Computed values

Task: estimate the LAK on r2SCAN geometries result for Zn2SnO4 (P4122) with Ce on 6.25% of the Zn sites (1.5×10²¹ cm⁻³) (periodic array of neutral dopants, site beside 4 O, at the undoped r2SCAN lattice, site symmetry 2, no spin-orbit coupling) (remark: not checked against measurements).
Answer: mean energy of the second-lowest majority-spin Ce f level in the conduction band (above the valence band edge) 4.40 eV, bottom of the second-lowest majority-spin Ce f level in the conduction band (above the valence band edge) 4.17 eV, top of the second-lowest majority-spin Ce f level in the conduction band (above the valence band edge) 4.52 eV, filling of the second-lowest majority-spin Ce f level in the conduction band 0.0 % and share on Ce of the second-lowest majority-spin Ce f level in the conduction band 90 %

Task: estimate the LAK on r2SCAN geometries result for α-Ga₂O₃ in space group R-3c with Ce on 1.56% of its Ga sites, N(Ce) = 6.5×10²⁰ cm⁻³ (periodically doped with neutral impurities, r2SCAN cell parameters from before doping, excluding SOC) (remark: not checked against measurements; dopant states pin the Fermi level, so the carrier count is an estimate).
Answer: mean energy of the second-lowest majority-spin Ce f level in the conduction band (above the valence band edge) 5.63 eV, bottom of the second-lowest majority-spin Ce f level in the conduction band (above the valence band edge) 5.56 eV, top of the second-lowest majority-spin Ce f level in the conduction band (above the valence band edge) 5.73 eV, filling of the second-lowest majority-spin Ce f level in the conduction band 0.0 % and share on Ce of the second-lowest majority-spin Ce f level in the conduction band 89 %